DFT results

At the rev-vdW-DF2 level, CH₂CHCH₂(ads) → CH₂CCH₂(ads) + H(ads) on the Pt(111) surface (remark: this method missed its lab check) shows an activation barrier from the adsorbed reactant of 0.77 eV.
At the r²SCAN+rVV10//rev-vdW-DF2 level, the dissociation of adsorbed Al(CH₃)₂Cl into adsorbed Al(CH₃)₂ and Cl on Al/Co-terminated CoAl(110) with 14.3 preadsorbed Al atoms per nm² (0.91 nm² cell) (remark: the same calculation in rev-vdW-DF2 missed its lab check on clean surfaces' barriers; it may split as it lands; the slab's lower magnetic state isn't used; further bonds break past the saddle; the top lies below the separated reactants or products) shows an activation barrier from the adsorbed reactant of 0.22 eV.